First-principles data

WTi2IrO8 (Cmm2, no. 35), 10 GPa | DFT-PBEsol | DOS near E_F (about ±0.4 eV): 0.188 states/eV per atom
SnSi4O9 (C2) | AM05 (remark: doubtful) | average electron effective mass: 1.55 m0